Calculations on Ta on Hf's site in HfZrO4 in Pc (net spin 2 μB at charge -1 and 1 μB at charge -2) with HISS (remark: one charge is never the lowest (negative U); the carrier changes its orbital on the way; the host also self-traps holes; from an extrapolated curve; such barriers missed their lab check, and real ones can be far lower) yield a Marcus capture barrier (hole capture at charge -2) of 2.27 eV.

With HISS, we obtain for Sr on Hf's site next to a vacancy of O in monoclinic HfO2 in P21/c (on the O site with 3 Hf neighbours at a mean 2.08 Å, net spin 0 μB at charge 0 and 1 μB at charge -1) (remark: the host also self-traps holes; such barriers missed their lab check, and real ones can be far lower) a Marcus capture barrier (hole capture at charge -1) of 2.22 eV.

With r²SCAN, we obtain for a pair made of a C-on-Si antisite and a Si vacancy in 4H-SiC (on the hexagonal site of Si and the quasi-cubic site of Si, net spin 0 μB at charge 0 and 1 μB at charge -1, in a metastable form at charge -1) (remark: the spin is unsure; may be a broken-symmetry spin state; such barriers missed their lab check, and real ones can be far lower) a Marcus capture barrier (electron capture at charge 0) of 1.27 eV, a classical capture barrier from the configuration-coordinate curves (hole capture at charge -1) of 0.83 eV and a Marcus capture barrier (hole capture at charge -1) of 0.76 eV.

Calculations on an O self-interstitial in monoclinic ZrO2 (net spin 0 μB at charge 0 and 1 μB at charge -1) with HSE (remark: a lower electronic state was found; one charge is never the lowest (negative U); one vibration describes it poorly; the host also self-traps holes; from an extrapolated curve; such barriers missed their lab check, and real ones can be far lower) yield a Marcus capture barrier (hole capture at charge -1) of 0.01 eV.